Computed values

barium molybdate(VI) (BaMoO4) in C2/m by DFT-r2SCAN => crystallographic density Dx 4.39 g/cm³ [experiment: BaMoO4 (scheelite, I41/a): density 4.975 g/cm³]
Ca3Fe4Si4 in I-43m by DFT-r2SCAN => crystallographic density Dx 3.85 g/cm³
Y3ScMg2 in P4/mmm by DFT-r2SCAN => crystallographic density Dx 3.52 g/cm³
Y2Mg3Al2 in Cmmm by DFT-r2SCAN (remark: elastically unstable) => crystallographic density Dx 3.03 g/cm³
SrPtAuSn2 in P4/nmm by DFT-r2SCAN => crystallographic density Dx 9.92 g/cm³
Ce2CdO2Se2 in P42/nmc by DFT-r2SCAN => crystallographic density Dx 6.40 g/cm³
BaCuBiSb in P4/nmm by r²SCAN+rVV10 => crystallographic density Dx 7.47 g/cm³
CaMo2B6 in Immm by DFT-r2SCAN => crystallographic density Dx 5.27 g/cm³
Ca2Al3Si4 in Cmc21 by DFT-r2SCAN => crystallographic density Dx 2.70 g/cm³
YNi2In2 in P4/nmm by DFT-r2SCAN => crystallographic density Dx 7.51 g/cm³
BiCuO2 in Immm by DFT-r2SCAN (remark: elastically unstable) => crystallographic density Dx 7.67 g/cm³
CaNbO3 in R3c by DFT-r2SCAN => crystallographic density Dx 4.84 g/cm³
Ga6Al7 in C2/m by DFT-r2SCAN => crystallographic density Dx 4.42 g/cm³
Y3MoO7 in C2221 by r²SCAN+U => crystallographic density Dx 5.48 g/cm³
TiMnRuSi in F-43m by DFT-r2SCAN => crystallographic density Dx 7.56 g/cm³
Sr5Ag2F12 in C2/m by DFT-r2SCAN => crystallographic density Dx 4.58 g/cm³
Ni4GeB in C2/c by DFT-r2SCAN (remark: elastically unstable) => crystallographic density Dx 8.57 g/cm³
Hf2Zr3N4 in P-3m1 by DFT-r2SCAN => crystallographic density Dx 9.57 g/cm³
barium hexafluoropalladate(IV) (BaPdF6) in R-3 by DFT-r2SCAN (remark: elastically unstable) => crystallographic density Dx 4.73 g/cm³
MnRhSbO6 in P-31c by r²SCAN+U => crystallographic density Dx 6.38 g/cm³
In2W3O12 in Pbcn by DFT-r2SCAN => crystallographic density Dx 5.07 g/cm³
YZn3As3 in P63/mmc by DFT-r2SCAN => crystallographic density Dx 5.67 g/cm³
EuTmCuS3 in Cmcm by DFT-r2SCAN (remark: elastically unstable) => crystallographic density Dx 6.42 g/cm³
Sc3FeCo2 in P4/mmm by DFT-r2SCAN => crystallographic density Dx 5.30 g/cm³
Ba5Ag2Bi in I4/mcm by DFT-r2SCAN => crystallographic density Dx 5.59 g/cm³
MgZr2Ta in Cmmm by DFT-r2SCAN (remark: elastically unstable) => crystallographic density Dx 7.45 g/cm³
monostrontium ruthenate (SrRuO3) in C2221 by DFT-r2SCAN => crystallographic density Dx 6.21 g/cm³ [experiment: SrRuO3 (orthorhombic, Pnma): density 6.484 g/cm³]
Ba2ZnSbS5 in Cmc21 by r²SCAN+rVV10 => crystallographic density Dx 4.53 g/cm³
CoPt5 in Amm2 by DFT-r2SCAN => crystallographic density Dx 19.1 g/cm³
SrSn2F6 in C2/c by DFT-r2SCAN (remark: elastically unstable) => crystallographic density Dx 4.76 g/cm³
RbFe(SeO3)(SeO4) in R-3m by r²SCAN+U => crystallographic density Dx 3.90 g/cm³
Na2LuMoO4(PO4) in Ibca by DFT-r2SCAN => crystallographic density Dx 4.35 g/cm³